{"compound": "LiCaP", "space_group": "P-62m", "system": "+1% biaxial strain in the (0001) plane", "method": "PET-OMAD-S+D3(BJ) (machine-learned potential)", "volume [Å³ per atom]": 18.1}
{"compound": "layered hexagonal aluminium nitride", "experiment": "AlN (phase not stated): static permittivity 8.5 (ceramic, liquid-phase sintered)", "method": "GGA-PBE", "static dielectric constant": 28.7}
{"compound": "ordered ZnGe0.5Si0.5N2", "space_group": "Pc", "system": "+0.75% isotropic strain within the (001) plane", "method": "SevenNet-0 (machine-learned potential)", "energy relative to the unstrained cell [meV/atom]": 1.242, "mean in-plane stress, positive in tension [GPa]": 2.370}
{"compound": "InGaPSb", "space_group": "Pm", "system": "-1.5% biaxial strain in the (001) plane", "method": "GGA-PBE", "density of states within about 0.2 eV of the Fermi level [states/eV per atom]": 0.065, "energy relative to the unstrained cell [meV/atom]": 4.121, "mean in-plane stress, positive in tension [GPa]": -1.562}
{"compound": "ReTaS2Se2", "space_group": "R3m", "method": "optB88-vdW", "volume [Å³ per atom]": 20.1}
{"compound": "Cd3S2Se", "space_group": "P3m1", "system": "+2% uniaxial strain along [0001]", "method": "GGA-PBEsol", "lattice constant a [Å]": 4.157, "lattice constant c [Å]": 20.93, "density [g/cm³]": 5.094, "mean distance to the nearest neighbour [Å]": 2.559, "shortest distance from Se to its first shell of neighbours [Å]": 2.613, "longest distance from Se to its first shell of neighbours [Å]": 2.650}
{"compound": "LaLuAl2O6", "space_group": "I-42m", "method": "HSE06@PBE", "calculated band gap [eV]": 5.58}
{"compound": "ordered AgTa0.5Nb0.5O3", "space_group": "R3", "method": "mBJ", "electron effective mass [electron masses]": 0.75}
{"compound": "Cu3NbSe3S", "space_group": "R3m", "system": "+2% biaxial strain in the (11-20) plane, other dimensions held", "method": "GGA-PBE", "calculated smallest direct gap [eV]": 1.851}
{"compound": "Hf2Ba2As3Br3", "space_group": "P-6m2", "method": "GGA-PBE", "volume [Å³ per atom]": 29.6}
{"compound": "B2 W0.5Mo0.5", "system": "uniaxial [111] strain of -1.5%", "method": "GGA-PBE", "remark": "without LO-TO splitting", "highest zone-center phonon [cm⁻¹]": 190}
{"compound": "GaInO3", "space_group": "R3c", "system": "+1.6% isotropic strain within the (0001) plane", "method": "GGA-PBEsol", "remark": "without LO-TO splitting", "highest zone-center phonon [cm⁻¹]": 611}
{"compound": "NbTiSi4", "space_group": "F222", "method": "GGA-PBEsol", "volume [Å³ per atom]": 14.1}
{"compound": "Y3CF5", "space_group": "P-62m", "method": "GGA-PBEsol", "volume [Å³ per atom]": 14.2}
{"compound": "antimony(III) iodide (SbI3)", "space_group": "P63", "system": "uniaxial [11-20] strain of -2.4%", "method": "GLLB-SC", "electron effective mass [electron masses]": 0.49}
{"compound": "Ti4SeS7", "system": "sheet, -1.5% uniaxial strain along a shortest lattice vector", "method": "LDA", "remark": "doubtful: the cells may differ in a second way, such as a distortion that only some of them made, so their differences needn't come from the stated change", "energy relative to the unstrained cell [meV/atom]": 1.879, "uniaxial stress, positive in tension [N/m]": -1.382}